First-principles data

Ni5Cu6 (C2/m), (100) surface, 12.2 Å film | DFT-r2SCAN | N(E) within ~0.2 eV of EF 1.125 states/eV per atom
SrRh2Zn, (11-20)-oriented slab, approximately 11 Å thick, indexed in the unit cell of the ordered structure | DFT-HSE06 | N(E) within ~0.2 eV of EF 0.478 states/eV per atom